HSE06 with spin–orbit coupling predicts that InAs/In0.375Al0.625As on InAs0.25P0.75(001) has a conduction band offset of the second layer with respect to the first layer of 0.843 eV, a valence band offset of the first layer with respect to the second layer of 0.348 eV, a theoretical band gap of the first layer of 0.318 eV and a theoretical band gap of the second layer of 1.51 eV.
HSE06 with spin–orbit coupling gives the interface of In0.625Al0.3125Ga0.0625As with GaAs0.0625Sb0.9375, (001) orientation, at the in-plane lattice constant of InP a conduction band offset of the second layer with respect to the first layer of 0.600 eV, a valence band offset of the first layer with respect to the second layer of -0.942 eV, a theoretical band gap of the first layer of 1.03 eV and a theoretical band gap of the second layer of 0.688 eV.
HSE06 with spin–orbit coupling gives the interface of In0.8125Al0.125Ga0.0625As with In0.25Al0.75As0.3125Sb0.6875, (001) orientation, at the in-plane lattice constant of In0.875Al0.125As a conduction band offset of the second layer with respect to the first layer of 1.17 eV, a valence band offset of the first layer with respect to the second layer of -0.288 eV, a theoretical band gap of the first layer of 0.559 eV and a theoretical band gap of the second layer of 1.44 eV.
HSE06 with spin–orbit coupling gives the interface of GaAs0.5625Sb0.4375 with AlAs, (110) orientation, at the in-plane lattice constant of GaAs a conduction band offset of the second layer with respect to the first layer of 0.0135 eV, a valence band offset of the first layer with respect to the second layer of 1.20 eV, a theoretical band gap of the first layer of 0.752 eV and a theoretical band gap of the second layer of 1.97 eV.
HSE06 with spin–orbit coupling predicts that the interface of In0.4375Ga0.5625As0.6875P0.3125 with In0.375Al0.625P, (001) orientation, at the in-plane lattice constant of GaAs has a conduction band offset of the second layer with respect to the first layer of 0.215 eV, a valence band offset of the first layer with respect to the second layer of 0.789 eV, a theoretical band gap of the first layer of 1.14 eV and a theoretical band gap of the second layer of 2.14 eV.
HSE06 with spin–orbit coupling gives In0.6875Al0.3125As/In0.5Ga0.5Sb on GaSb(001) a conduction band offset of the second layer with respect to the first layer of 0.404 eV, a valence band offset of the first layer with respect to the second layer of -0.781 eV, a theoretical band gap of the first layer of 0.704 eV and a theoretical band gap of the second layer of 0.328 eV.
HSE06 with spin–orbit coupling predicts that the interface of In0.75Al0.25As with AlSb, (001) orientation, at the in-plane lattice constant of In0.75Al0.25As has a conduction band offset of the second layer with respect to the first layer of 0.884 eV, a valence band offset of the first layer with respect to the second layer of -0.491 eV, a theoretical band gap of the first layer of 0.851 eV and a theoretical band gap of the second layer of 1.24 eV.
HSE06 with spin–orbit coupling predicts that the interface of GaN with In0.375Ga0.625N, (10−10) orientation, at the in-plane lattice constant of In0.25Ga0.75N has a conduction band offset of the second layer with respect to the first layer of -0.673 eV, a theoretical band gap of the first layer of 2.73 eV and a theoretical band gap of the second layer of 1.94 eV.
a dielectric-dependent hybrid with spin–orbit coupling gives SrSnO3/PbTiO3 on KTaO3(001) (remark: this method failed a lab check: barrier for electrons) a conduction band offset of the second layer with respect to the first layer of -0.358 eV.
a dielectric-dependent hybrid with spin–orbit coupling gives the interface of Sr0.5Pb0.5Hf0.5Ti0.5O3 with KTa0.5Sb0.5O3, (001) orientation, at the in-plane lattice constant of Sr0.5Pb0.5Hf0.5Ti0.5O3 (remark: this method failed a lab check: barrier for electrons) a conduction band offset of the second layer with respect to the first layer of 0.0849 eV.
HSE06 with spin–orbit coupling predicts that the interface of Si with Si0.875Sn0.125, (001) orientation, at the in-plane lattice constant of Si0.375Ge0.625 has a conduction band offset of the second layer with respect to the first layer of 0.282 eV, a valence band offset of the first layer with respect to the second layer of -0.164 eV, a theoretical band gap of the first layer of 0.711 eV and a theoretical band gap of the second layer of 0.830 eV.
HSE06 with spin–orbit coupling predicts that the interface of Al0.625Ga0.375N with Al0.75Ga0.25N, (10−10) orientation, at the in-plane lattice constant of AlN has a conduction band offset of the second layer with respect to the first layer of 0.153 eV, a theoretical band gap of the first layer of 4.71 eV and a theoretical band gap of the second layer of 4.99 eV.